DFT results

HgIn2Te2 (0 0 1) surface (P2_1/m, no. 11) | r2SCAN+rVV10 | surface energy: 0.37 J/m²
BaSnGeSbAs (R3m, no. 160) | AMSET without the carriers' screening of phonons (r2SCAN's bands fitted to HSE06's, with spin-orbit coupling) | share of polar phonons in the pure crystal's scattering of electrons at 300 K: 90 % | ratio of the best axis's peak power factor with electrons at 300 K by AMSET to the worst axis's at that doping: 11.3 | peak power factor with electrons at 300 K by AMSET along the best axis: 26.6 μW/(cm K²) | conductivity with 10¹⁹ electrons per cm³ at 300 K by AMSET: 688 S/cm | mobility with 10¹⁹ electrons per cm³ at 300 K by AMSET: 421 cm²/(V s)